First-principles data

## orthorhombic YGe4 (yttrium germanide) (Cmmm)
DFT-r2SCAN results
G-modulus: 49 GPa
tensile modulus: 123 GPa

## rhombohedral MgCd3Ge2Te3Se3 (R3m)
r2SCAN+rVV10 results
G-modulus: 17 GPa
tensile modulus: 46 GPa

## hexagonal BaPo (P63/mmc)
r2SCAN+rVV10 results
G-modulus: 16 GPa
tensile modulus: 40 GPa

## orthorhombic NaInSb3As (Pnma)
DFT-r2SCAN results
G-modulus: 14 GPa
tensile modulus: 35 GPa

## orthorhombic Ti3Ru2OsP3 (titanium ruthenium osmium phosphide) (Amm2)
r2SCAN+rVV10 results
G-modulus: 114 GPa
tensile modulus: 297 GPa

## Sr2BeAl (R3m)
r2SCAN+rVV10 results
G-modulus: 12 GPa
tensile modulus: 30 GPa

## trigonal LiTi2Te4 (lithium titanium telluride) (P-3m1)
r2SCAN+rVV10 results
G-modulus: 24 GPa
tensile modulus: 59 GPa

## hexagonal intermetallic ZrRhSn (P-62c)
DFT-r2SCAN results
G-modulus: 68 GPa
tensile modulus: 177 GPa

## orthorhombic WNiB2 (tungsten nickel boride) (Pnma)
DFT-r2SCAN results
G-modulus: 169 GPa
tensile modulus: 432 GPa

## tetragonal LiMg3Zr4N8 (lithium magnesium zirconium nitride) (P-4m2)
DFT-r2SCAN results
G-modulus: 118 GPa
tensile modulus: 292 GPa

## rhombohedral K2TaSbO6 (R3)
DFT-r2SCAN results
G-modulus: 35 GPa
tensile modulus: 92 GPa

## Y2ThRu6 (C2/c)
DFT-r2SCAN results
G-modulus: 34 GPa
tensile modulus: 96 GPa

## orthorhombic intermetallic Os2Ga5Al (Cmm2)
DFT-r2SCAN results
G-modulus: 79 GPa
tensile modulus: 198 GPa

## tetragonal LuHfN2 (lutetium hafnium nitride) (P4/mmm)
DFT-r2SCAN results
G-modulus: 180 GPa
tensile modulus: 430 GPa

## orthorhombic BeB2ON2 (Cmc21)
DFT-r2SCAN results
G-modulus: 281 GPa
tensile modulus: 649 GPa

## tetragonal MgZnGe2As4 (I-4)
DFT-r2SCAN results
G-modulus: 35 GPa
tensile modulus: 89 GPa

## monoclinic TlV3O8 (thallium vanadium oxide) (P21/m)
DFT-r2SCAN results
G-modulus: 12 GPa
tensile modulus: 31 GPa

## orthorhombic GdScWO6 (gadolinium scandium tungsten oxide) (Pna21)
DFT-r2SCAN results
G-modulus: 82 GPa
tensile modulus: 210 GPa

## tetragonal HgCdGeS4 (I-4)
r2SCAN+rVV10 results
G-modulus: 19 GPa
tensile modulus: 50 GPa

## Na7Ca2Pd (Cmcm)
DFT-r2SCAN results
G-modulus: 6 GPa
tensile modulus: 14 GPa

## monoclinic MgPdCu2AuBi (Cm)
DFT-PBEsol results
G-modulus: 34 GPa
tensile modulus: 94 GPa

## orthorhombic intermetallic Fe2Pd (Immm)
DFT-r2SCAN results
G-modulus: 48 GPa
tensile modulus: 130 GPa

## tetragonal intermetallic In4Ga (I4/m)
r2SCAN+rVV10 results
G-modulus: 4 GPa
tensile modulus: 13 GPa

## trigonal Y2TeO6 (P321)
DFT-r2SCAN results
G-modulus: 49 GPa
tensile modulus: 131 GPa